- GeZrO4 (space group Cmmm), (010) surface, 13.4 Å film: PBEsol surface energy 1.07 J/m²
- face-centered cubic Yb(001) surface, 5.4 Å film: RPBE (remark: doubtful: it includes the strain energy of another functional's geometry) surface energy 0.49 J/m²
- FeB-type TiSi(100) surface, 6.5 Å film: MACE-MPA-0 (machine-learned potential) surface energy 2.23 J/m²
- rosiaite-type CaSb2O6(11-20) surface, 7.9 Å film: MACE-MPA-0 (machine-learned potential) surface energy 1.28 J/m²
- monoclinic ZrO2(010) surface (space group P2_1/c), 7.9 Å film: SevenNet-l3i5 (machine-learned potential) surface energy 2.00 J/m²; vs measured: ZrO2 (monoclinic, P21/c): mean surface energy = 1.9 J/m² (surface enthalpy, derived from experimental data)
- CuAs2(100) surface (space group Pnnm), 4.7 Å film: PW91 (remark: doubtful: it includes the strain energy of another functional's geometry) surface energy 0.90 J/m²
- WMnAs (space group P4/nmm), (100) surface, 9.4 Å film: MACE-MPA-0 (machine-learned potential) surface energy 1.37 J/m²
- Cd2P3I(001) surface (space group C2/c), 14.7 Å film: r2SCAN+rVV10 (remark: doubtful: it includes the strain energy of another functional's geometry) surface energy 0.92 J/m²
- scheelite-type PbMoO4(001) surface, 12.0 Å film: PET-OMat-S (machine-learned potential) surface energy 0.19 J/m²
- SnSiO4 (space group Cmmm), (010) surface, 13.0 Å film: PBE surface energy 1.03 J/m²
- Pb3Se2Te(010) surface (space group P2_1/m), 6.6 Å film: PBE (remark: doubtful: it includes the strain energy of another functional's geometry) surface energy 0.47 J/m²
- B19 WIr (space group Pmma), (100) surface, 11.1 Å film: r2SCAN surface energy 2.84 J/m²
- rock-salt MgO(110) surface, 14.9 Å film: rigid-ion Morse (force field) surface energy 2.02 J/m²; vs measured: MgO (Fm-3m): surface energy = 1.2 J/m² (experimental)
- Cu3Al2 (space group C2/m), (001) surface, 10.3 Å film: LDA (remark: doubtful: it includes the strain energy of another functional's geometry) surface energy 1.57 J/m²
- WMnCo2P2(100) surface (space group Pmn2_1), 7.1 Å film: PBEsol surface energy 2.65 J/m²
- Zr4CN3(010) surface (space group C2/m), 6.5 Å film: SevenNet-0 (machine-learned potential) surface energy 2.25 J/m²
- TaW3(0001) surface (space group R-3m), 4.6 Å film: PET-OMAD-S (machine-learned potential) surface energy 3.68 J/m²
- CsKH2F4(100) surface (space group I422), 8.9 Å film: PET-MAD-S 1.6 (machine-learned potential) (remark: doubtful: the cells may differ in a second way, such as a distortion that only some of them made, so their differences needn't come from the stated change) surface energy 0.14 J/m²
- Cu3Au-type Au3Li(111) surface, 4.6 Å film: PBEsol surface energy 0.93 J/m²
- ScInAlN3(11-20) surface (space group P3m1), 4.7 Å film: PW91 (remark: doubtful: it includes the strain energy of another functional's geometry) surface energy 2.29 J/m²
- In2AlP2As(11-20) surface (space group P3m1), 4.1 Å film: PBEsol surface energy 0.56 J/m²
- half-Heusler MgCuBi(110) surface (space group F-43m), 11.2 Å film: PET-MAD-S 1.6 (machine-learned potential) surface energy 0.72 J/m²
- PtNi3Al4 (space group Cmmm), (100) surface, 11.6 Å film: r2SCAN (remark: doubtful: it includes the strain energy of another functional's geometry) surface energy 2.28 J/m²
- Bi2O2Se(101) surface (space group I4/mmm), 11.2 Å film: LAK (remark: doubtful: it includes the strain energy of another functional's geometry) surface energy 0.41 J/m²